First-principles data

[PBEsol on HSE06 geometries] baddeleyite (zirconium dioxide), (C(O) + Cl(O)) complex, charge 0, spin 1/2, on the O site with 4 Zr at a mean 2.21 Å and the O site with 3 Zr at a mean 2.09 Å, about C1 symmetry, nucleus: Zr with 6 O at 2.03 to 2.22 Å and 1 Cl at 2.44 Å, 4.71 Å from the atom with the most spin (remark: this charge is never the stable one; the isotropic part is numerically unsure by about 3 MHz; the isotropic part lacks core polarization): ⁹¹Zr isotropic hyperfine coupling constant = -13.7 MHz